The initial uptake of (2,4-dimethylpentadienyl)(ethylcyclopentadienyl)ruthenium after the inhibitor 3-hexyne (100 Pa; a full layer wherever it stays) on bare Ru(0001) as against amorphous SiO₂ with 4.1 × 10¹⁴ OH/cm² (precursor at 10 Pa) was studied in transition-state theory on rev-vdW-DF2//r2SCAN+rVV10 (no better than guessing on published processes) (remark: this method missed its lab check on sticking probabilities; first steps on ideal surfaces, not a film's selectivity; one patch of a glass that a learned potential made; the slab has a lower form; this approach missed its lab check on selectivity; uptake on Ru(0001) is rough; uptake on SiO2 is rough), where its lg of the substrate-to-substrate uptake rate ratio, Ru(0001) divided by SiO₂, T = 250 °C equals -13.0 and its lg of the substrate-to-substrate uptake rate ratio, Ru(0001) divided by SiO₂, T = 350 °C equals -11.8.

An O atom (bonded to 4 In; 2.89 Å from the defect) at an O vacancy holding one H (charge +1; as H on metal; the missing O was bonded to 3 In; nearest metals In at 1.6 Å, In at 2.2 Å, In at 2.4 Å, In at 3.1 Å and In at 3.8 Å) in amorphous form of In₂O₃ was studied in HSE06 on r2SCAN geometries (remark: such values missed their lab check; a learned potential made the glass; includes a lasting rearrangement of the glass), where its ¹⁷O C_Q equals -2.07 MHz.